Computed values

## monoclinic hafnia, Sn_Hf–S_O complex, in its lowest form at each charge
HSE06 results
remark: its two charges lie on unlike sites or axes; not checked against measurements
(0/2+) charge transition level above the VBM: 1.80 eV
pressure coefficient of ε(+2/0) − EV: 5 meV/GPa
pressure coefficient of the depth of the (+2/0) charge transition level below the conduction band edge: -4 meV/GPa

## monoclinic gallium(III) oxide, S_O–N_O complex, in its lowest form at each charge
HSE06 results
remark: its two charges lie on unlike sites or axes; not checked against measurements
(-/+) charge transition level above the VBM: 2.95 eV
pressure coefficient of ε(+1/-1) − EV: 5 meV/GPa
pressure coefficient of the depth of the (+1/-1) charge transition level below the conduction band edge: 41 meV/GPa

## rutile stannic oxide (P42/mnm), C_O, net spin 1 μB at charge +3 and 0 μB at charge +2
r²SCAN results
remark: it has rearranged away from the named sites; the same atoms are lower as another defect; this method missed its lab check
(2+/3+) charge transition level above the VBM: 1.20 eV
(2+/3+) charge transition level below the CBM: 0.58 eV

## ferroelectric LN (R3c), Au_Li
DD-RSH-CAM results
remark: spin-orbit coupling matters here, and is left out; less sure for a partly filled d or f shell
(2+/4+) charge transition level above the VBM: 2.40 eV
(2+/4+) charge transition level below the CBM: 3.79 eV
(0/2+) charge transition level above the VBM: 2.96 eV
(0/2+) charge transition level below the CBM: 3.23 eV